Computed values

- pentatitanium trisilicide (Ti5Si3) in P63/mcm, No. 193, C trapped at a vacancy of Ti, lowest in energy of the symmetry-distinct Ti sites, C–Ti coordination number 5: r²SCAN minimum C-Ti distance 2.11 Å, distance from C to the nearest occupied ideal Ti lattice site 2.14 Å, d(C–nearest vacant Ti site) 2.4 Å